formula & system & method & remark & result \\
\hline
gaseous benzenethiol (PhSH) & C atom (bonded to H and 2 C; C-C 1.39 Å; the higher in binding energy of 2 such; one of 2 alike), free gas-phase molecule & r2SCAN ΔSCF on r2SCAN+rVV10 geometries & - & C 1s core-electron binding energy (CEBE) relative to vacuum after calibration to a single measured line 290.36 eV; carbon 1s core-electron binding energy shift (ΔCEBE) from C bonded to 4 H in gaseous CH$_{4}$ -0.48 eV; C 1s XPS shift due to initial-state effects, relative to C with 4 bonded H neighbors in CH$_{4}$ vapor 0.93 eV; screening term in ΔE$_{B}$(C 1s) relative to C bound to 4 H in CH$_{4}$(g) -1.41 eV \\
amorphous InGaZnO_x (In/Ga/Zn molar ratio 10/1/1) & In atom (with a share of the trapped electrons; neighbours O at 2.12, 2.14, 2.15 and 2.21 Å; nearest metal In at 2.90 Å; 1.83 Å from the defect) at an O vacancy (charge 0; the missing O was bonded to 2 In and 1 Ga; nearest metals In at 1.7 Å, In at 1.8 Å, Ga at 2.2 Å, In at 3.6 Å and Zn at 3.8 Å) & r2SCAN ΔSCF & not checked against measurements; a learned potential made the glass; it may ionize in a larger cell & In 3d core-level binding energy shift relative to the In average in the defect-free film -0.37 eV \\
clean Ru(0001) & bis(cyclopentadienyl)ruthenium adsorbed, 1.01 nm² surface unit cell, gas-phase pressure of 10 Pa & transition-state theory on r2SCAN+rVV10 & crowded by its periodic images; the adsorbed molecule has a nearly broken bond & log10 of the equilibrium site occupancy (fraction of sites) by the intact molecule at 250 °C, neglecting reactions 0.0 \\
clean MgO(100) & surface Mg atom (bonded to 5 O, and to N of the adsorbate; 0.2 Å above the adsorbate-free surface's top heavy atom; one of 3 alike) beside intact adsorbed Ti(NMe2)4, surface concentration Γ = 0.71 nm⁻² & PBEsol ΔSCF on r2SCAN+rVV10 geometries & its lab check passed, but had no case like this & Mg 2p3/2 chemical shift referenced to the substrate's own Mg 2p3/2 line 0.34 eV \\